First-principles data

1. Na5BiO5 (space group C2/m, no. 12): HSE06 computed smallest direct gap 2.614 eV